Computed values

Crystal; Symmetry; Functional; Remark; Magnetic moment per atom [Bohr magnetons per atom]
LiSrBi; Pnma; r²SCAN; -; 0.0
Tm₂NiGe₃; Fmmm, #69; GGA-PBE; 4f moments left out; 0.0
EuFe₂Ge₂; I4/mmm, #139; r²SCAN; -; 0.3
Hf2CCl2; P-3m1; HSE06+D3; -; 0.0
Ba3Cr4Mn2As6; Immm; GGA-PBE; -; 0.0
Ti₂NiAs; Pmn2₁, #31; GGA-PBE; -; 0.0
Pb₂SbF₇; C2/c, #15; GGA-PBE; -; 0.0
CoRuP; Pnma, #62; r²SCAN; -; 0.7
TiCrMn; P4₁22, #91; GGA-PBE; -; 0.0
Sc2Ti2As3; I213; r²SCAN; -; 0.0
monticellite (CaMgSiO₄); Pnma, #62; r²SCAN; -; 0.0
Zr5Pt3B; P63/mcm; r²SCAN; -; 0.0
KVS2; Pna21; r²SCAN; -; 0.5
K₂AgInBi₂; Ibam, #72; r²SCAN; -; 0.0
V2O3; I41/amd; GGA-PBE; -; 0.8
NaAlTe₂; Pna2₁, #33; GGA-PBE; -; 0.0